## alpha-Ga2O3, point defect Mg_Ga, charge +1, no free-carrier scattering, 1e20 defects/cm³
HSE06 (partly with r²SCAN force constants) + T-matrix and Boltzmann transport results
remark: the same calculation in r2SCAN missed its lab check on dopants that give free carriers; the defect's scattering is probably a little low
average phonon-defect scattering rate at 1.5 THz due to force-constant changes only: 2.7 ns⁻¹
average phonon-defect scattering rate at 2 THz due to force-constant changes only: 9.3 ns⁻¹
average phonon-defect scattering rate at 3 THz due to force-constant changes only: 78 ns⁻¹
average phonon-defect scattering rate at 4 THz due to force-constant changes only: 110 ns⁻¹
average phonon-defect scattering rate at 6 THz due to force-constant changes only: 100 ns⁻¹
average phonon-defect scattering rate at 8 THz due to force-constant changes only: 140 ns⁻¹

## ZnInGaO4 (R3m, no. 160), point defect P_O, ordered model, (3 Ga + 1 Zn)-coordinated O site, charge +1, P relaxed off the site, no free-carrier scattering, 1e20 defects/cm³
PBEsol (partly with r²SCAN force constants) + T-matrix and Boltzmann transport results
remark: the same calculation in r2SCAN missed its lab check on dopants that give free carriers; the defect's scattering is probably a little low; the real, disordered material conducts heat much less well
average phonon-defect scattering rate at 0.5 THz due to force-constant changes only: 0.065 ns⁻¹
average phonon-defect scattering rate at 1 THz due to force-constant changes only: 1.2 ns⁻¹